Computed values

Compound; Symmetry; System; Theory; Remark; Result
beta-Ga2O3; C2/m; vanadium (V, which isn't a vacancy) on Ga's site, charge 0, spin 1, on the Ga site with 6 O at a mean 2.00 Å, about Cs symmetry; DD-PBE0 on HSE06 geometries; -; "net unpaired spin on all gallium atoms combined 0.03 electrons; net unpaired spin on all oxygen atoms combined 0.11 electrons; net unpaired spin on all vanadium atoms combined 1.86 electrons"
MgO; -; Ga_Mg–Ti_Mg pair, charge 0, spin 1/2, about C2v symmetry; HSE; this charge is never the stable one; "net unpaired spin on all gallium atoms combined -0.06 electrons; net unpaired spin on all magnesium atoms combined 0.02 electrons; net unpaired spin on all oxygen atoms combined 0.04 electrons; net unpaired spin on all titanium atoms combined 0.99 electrons"